With GLLB-SC, we obtain for zinc-blende SiGe (+1.5% (001) biaxial strain) a hole conductivity effective mass (directional harmonic mean) of 0.134 m_0.
Calculations on trigonal Mo₂Se₃Te in P3m1, #156 (+0.75% (0001) biaxial strain) with PBE+D3(BJ) yield a volume per atom of 21 Å³ per atom.
Calculations on tetragonal SrCaAsBr in P4/mmm, #123 with WC (remark: doubtful) yield an isotropic shear modulus μ (Hill approximation) of 25.11 GPa, a Hill-averaged Young's modulus of 62.77 GPa, a Voigt-Reuss-Hill Poisson ratio ν_VRH of 0.250, a longitudinal sound speed in the polycrystalline material of 4.284 km/s, a polycrystalline shear wave velocity of 2.474 km/s and a Debye characteristic temperature from elastic data of 267.4 K.
Calculations on tetragonal Al₂AsP in P4̄m2, #115 with SevenNet-0+D3(BJ) (machine-learned potential) yield a single-crystal elastic constant C44 of 41.06 GPa, a Voigt-Reuss-Hill Poisson ratio ν_VRH of 0.335, an estimated Vickers hardness (empirical correlation) of 4.879 GPa, a longitudinal sound speed in the polycrystalline material of 6.498 km/s, a polycrystalline shear wave velocity of 3.234 km/s and a Debye characteristic temperature from elastic data of 388.6 K.